{"formula": "4H-SiC", "sg": "P63mc", "case": "Ag on Si's site, 4H polytype, charge +1, spin 1, on the hexagonal site of Si, about C1 symmetry, nucleus: Si with 4 C at 1.85 to 1.88 Å, 1.85 Å from the atom with the most spin", "xc": "PBEsol on HSE06 geometries", "site spin magnetisation (Voronoi-cell integration) [electrons]": 0.012}
{"formula": "monoclinic HfO2", "sg": "P21/c", "case": "nearest-neighbor C_O–Si_Hf pair, charge -1, spin 1/2, on the O site with 4 Hf at a mean 2.20 Å, about C1 symmetry, nucleus: Hf with 6 O at 2.03 to 2.26 Å and 1 C at 2.38 Å, 2.38 Å from the atom with the most spin", "xc": "DD-PBE0 on HSE06 geometries", "remark": "this charge is never the stable one", "site spin magnetisation (Voronoi-cell integration) [electrons]": 0.057}